[r²SCAN and r²SCAN+rVV10] Sr2MgBiSb in Cmc21: static dielectric constant κ = 15
[r²SCAN with spin–orbit coupling] Hf2ZrN4 in Cmcm (remark: The undoped crystal's own electrons and holes change the coefficient by 10 μV/K or more up to 10¹⁸ per cm³ at 300 K, up to 10¹⁹ at 600 K and up to 10²⁰ at 900 K, and the second set's often at heavier doping and lower temperature too. Those values, of which some even have their sign reversed, hang on the gap, and on giving electrons and holes the same relaxation time. r2SCAN usually makes a gap too narrow. HSE06 gives these bands a gap of 0.72 eV): number density of carriers of each sign without doping at 300 K = 1.9e+17 per cm³, number density of carriers of each sign without doping at 600 K = 6.4e+18 per cm³, number density of carriers of each sign without doping at 900 K = 2.7e+19 per cm³
[r2SCAN meta-GGA] ScFeSi in No. 62: average Sc vibrational frequency ω_av = 220 1/cm, average Fe vibrational frequency ω_av = 193 1/cm, average Si vibrational frequency ω_av = 307 1/cm
[r2SCAN meta-GGA] MgAuO2 in Cmmm, at 600 K: frequency at which the normalised accumulated lattice thermal conductivity for 100 nm crystallites reaches 50% = 99 1/cm, frequency at which the normalised accumulated lattice thermal conductivity for 100 nm crystallites reaches 90% = 305 1/cm
[r2SCAN meta-GGA] γ-Bi2MoO6, calculated at 300 K: frequency at which the normalised accumulated lattice thermal conductivity for 100 nm crystallites reaches 50% = 81 1/cm, frequency at which the normalised accumulated lattice thermal conductivity for 100 nm crystallites reaches 90% = 496 1/cm
[r2SCAN meta-GGA] PtTe in No. 166: phonon energy at which the cumulative resistivity at 77 K reaches 50% of its total = 8.2 meV
[r2SCAN meta-GGA] Ag2BeGeS4 in No. 82: specific isochoric heat capacity c_v at T = 298 K = 0.410 J/g·K
[r2SCAN meta-GGA] TiV3N4 in Pm-3m: volume per atom = 9 Å^3/atom
[r²SCAN with spin–orbit coupling] CsNdTe2 in No. 166: σ/τ (undoped, 600 K) = 3.3e-05 ×10¹⁸ per Ω m s, σ/τ (undoped, 900 K) = 0.0035 ×10¹⁸ per Ω m s
[r2SCAN meta-GGA] SrSi6N8 in No. 44, calculated at 300 K: lattice component of thermal conductivity (κ_l) = 15 W/mK, isotopically pure lattice thermal conductivity = 15 W/mK, lattice thermal conductivity of a polycrystal with 100 nm grains = 9.8 W/mK, lattice thermal diffusivity (D_lat) = 7.2 mm²/s, isochoric volumetric heat capacity = 2.05 MJ/(m³ K), heat-capacity-weighted relative anharmonic linewidth (% of phonon frequency) = 0.80
[r2SCAN meta-GGA] Ca3Nb4O12F2 in No. 166 (remark: has imaginary modes): ε_∞ = 4.72, index of refraction (n) = 2.17, birefringence Δn = 0.077, R (below E_g) = 0.137, electronic polarizability = 37.5 Å³ per formula unit, highest polar LO phonon frequency = 789 1/cm
[r2SCAN meta-GGA] AgInTeS4 in No. 74 (remark: has imaginary modes; without LO-TO splitting): highest optical phonon frequency at Γ = 320 1/cm